HSE06+D3(BJ) predicts that C6H10Se6 in C2 (at 6 GPa) has a cell volume per atom of 11.2 Å^3/atom.

rev-vdW-DF2 gives InSb₄S₇ in #164 a cell volume per atom of 24.0 Å^3/atom.

OFR2 predicts that BaCoZnAl in #160 (+3% (11-20) biaxial strain) has a calculated electronic band gap of 0.00 eV.

r2SCAN gives B₆PBi₃Sb₂ in #156 (uniaxial [1-100] strain of +1.6%) a lattice parameter a of 3.766 Å, a c of 18.21 Å, a density ρ of 7.242 g cm⁻³, a mean NN distance of 2.233 Å, a shortest bond length from Sb to its first coordination sphere of 2.281 Å and a distance from Sb to its farthest first-shell neighbor of 2.300 Å.

PET-OMAD-S (machine-learned potential) predicts that CuPdAu7 in P-31m has a G_VRH of 28.18 GPa, a VRH Young's modulus of 80.01 GPa, a highest Gamma-point phonon wavenumber of the calculated cell of 179.7 cm^-1, a configurational energy (P312 ordering taken as zero) of 5.331 meV atom⁻¹, a Poisson's ratio (Hill) of 0.420 and a polycrystalline P-wave velocity of 3.389 km/s.

PBEsol predicts that InGaAl₄As₄P₂ in #8 (keeping the InGaAl₄Sb₄P₂ lattice) has an optical transition energy (median) of 3.466 eV.

vdW-DF-C09 predicts that Zr₂TiPd₂Si₃ in #36 has an electronic density of states near the Fermi level (within about 0.4 eV) of 0.506 states/eV per atom.

MACE-MPA-0 (machine-learned potential) gives MnCd₂Bi₃S₆ in #12 (remark: not the ground state) an E_form of -0.32 eV/atom.

PBEsol predicts that Cs₂InBiI₆ in #148 has an E_form of -1.11 eV/atom.

HSE06 predicts that CsK₂MnSe₄ in #121 has an E_form of -0.78 eV/atom.

SevenNet-l3i5+D3(BJ) (machine-learned potential) gives tetragonal perovskite SnTiO₃ a G_VRH of 37.04 GPa, a VRH Young's modulus of 94.08 GPa, an elastic modulus C11 of 154.0 GPa, an elastic modulus C12 of 70.72 GPa, an elastic modulus C13 of 43.26 GPa and an elastic modulus C33 of 65.23 GPa.

r2SCAN gives VPd₃ in #194 (+1.5% (0001) biaxial strain) a calculated electronic band gap of 0.00 eV.